Q: What does revTPSS give for Sc₄O₃ [I4/mmm] (remark: doubtful: it includes the strain energy of another functional's geometry)?
A: The formation energy is -2.57 eV per atom.

Task: estimate the DFT (r2SCAN) result for wolframite indium niobate.
Answer: formation energy -2.56 eV per atom

Q: What does SevenNet-0 (machine-learned potential) give for Co8Fe4AlSi3 [Pm-3m]?
A: The formation energy is -0.41 eV per atom.

Q: What does rSCAN give for MnRh₂Ga [Fm-3m] (remark: doubtful: it includes the strain energy of another functional's geometry)?
A: The formation energy is -0.69 eV per atom.

Task: estimate the DFT (r2SCAN) result for MgHg₃STe₃ [R3m].
Answer: formation energy -0.38 eV per atom

Task: estimate the hybrid DFT (HSE06) result for Ru₃Ga [Pm-3m] (remark: doubtful: it includes the strain energy of another functional's geometry).
Answer: formation energy 0.16 eV per atom

Task: estimate the DFT (PBEsol) result for Ca2MoO5 [C2].
Answer: formation energy -2.68 eV per atom

Task: estimate the N12 result for Ti₃VSi₂N₂ [P-3m1] (remark: doubtful: it includes the strain energy of another functional's geometry).
Answer: formation energy -1.20 eV per atom

Task: estimate the rSCAN result for Pd₂AuIn [P4/mmm] (remark: doubtful: it includes the strain energy of another functional's geometry).
Answer: formation energy -0.48 eV per atom

Q: What does DFT (PBEsol) give for barysilite-type Pb₃Si₂O₇?
A: The formation energy is -2.04 eV per atom.

Task: estimate the DFT (PBEsol) result for In7GaP5As3 [P3m1].
Answer: formation energy -0.20 eV per atom

Task: estimate the rVV10 result for Ta₄MoS₁₀ [R3m].
Answer: formation energy -1.11 eV per atom